Crystal & Space group & System & Functional & Remark & ³³S Fermi contact hyperfine coupling [MHz] & ³³S axial hyperfine coupling constant b (where A∥ = a + 2b) [MHz] \\
\hline
GaAs & - & S–vacancy complex (S_As–V_Ga), charge -1, spin 1/2, about Cs symmetry, nucleus: S with 3 Ga at 2.37 Å, part of the defect, 3.93 Å from the atom with the most spin & DD-PBE0 on HSE06 geometries & the isotropic part lacks core polarization & -0.31 & 0.39 \\
monoclinic HfO₂ & P2₁/c & S–Ti complex (S_O–Ti_Hf), charge +1, spin 1/2, on the O site with 3 Hf at a mean 2.08 Å, about C1 symmetry, nucleus: S with 1 O at 2.27 Å, 1 Ti at 2.32 Å and 3 Hf at 2.49 to 2.87 Å, part of the defect and with the most spin & HSE & this charge is never the stable one; the isotropic part lacks core polarization & 41.9 & 52.8 \\
ZnO & - & Ag–S complex (Ag_Zn–S_O), charge 0, spin 1/2, about C3v symmetry, nucleus: S with 3 Zn at 2.27 Å and 1 Ag at 2.32 Å, part of the defect, 2.32 Å from the atom with the most spin & PBEsol on HSE06 geometries & the isotropic part lacks core polarization & 39.9 & 28.2 \\